Calculated properties

Ca2IrAgN (P4/mmm) by r²SCAN => lattice constant a 5.054 Å, lattice constant c 3.766 Å, density 6.806 g/cm³, mean distance to the nearest neighbour 2.394 Å, mean distance from Ca to its 2 nearest neighbours 2.527 Å
AgCu₂AsTe₄ (I4̄2m, tetragonal) by HSE => formation energy -0.12 eV per atom
In₃B₂As₅ (Imm2, orthorhombic) by GGA-PBEsol (remark: without LO-TO splitting) => highest zone-center phonon 592 cm⁻¹
Mg₂Sc₆NO (Fm3̄m, cubic) by HSE => bulk modulus 94 GPa
Sr₄AsI₅ (C2/m, monoclinic) by HSE => calculated band gap 2.70 eV
Y5Mg (P-6m2) by HSEsol+SOC => volume 31.5 Å³ per atom
MoC (Cmcm), at 12 GPa by r²SCAN => density of states within about 0.2 eV of the Fermi level 0.449 states/eV per atom, mean Fermi velocity 6.288 10⁵ m/s
TiW3 (Immm) by r²SCAN => volume 15.8 Å³ per atom
TaCuGeSi (P4/nmm, tetragonal) by GGA-PBEsol => phonon-limited resistivity at 300 K 46.6 μΩ cm
AuGaSe₂O₈ (C2/m, monoclinic) by LDA => formation energy -0.96 eV per atom
WOF₃ (Cmcm, orthorhombic), +2.4% biaxial strain in the (100) plane, other dimensions held by HISS+SOC => density of states within about 0.2 eV of the Fermi level 0.161 states/eV per atom
TeSe₃O₈ (Ama2, orthorhombic) by HSE06+D3(BJ) (remark: doubtful: the cell and its end members may not have kept one structure) => energy of mixing from SeO2 and TeO2 in the P42/mbc structure 2.352 meV/atom
alpha-AlAsO₄ by GGA-PBEsol (remark: without LO-TO splitting) => highest zone-center phonon 992 cm⁻¹
K₅H₄F (R3̄m, rhombohedral), +1.2% shear strain between [0001] and [11-20] by r²SCAN => calculated band gap 3.90 eV
Bi₂Ga₂AlSb₅ (R3m, rhombohedral) by r²SCAN => density 5.751 g/cm³, mean distance to the nearest neighbour 2.734 Å, lattice constant a 4.367 Å, lattice constant c 62.59 Å, mean distance from the Bi site to its 4 nearest neighbours 3.110 Å
BaNiS3 (P63/mmc) by LDA => formation energy -1.18 eV per atom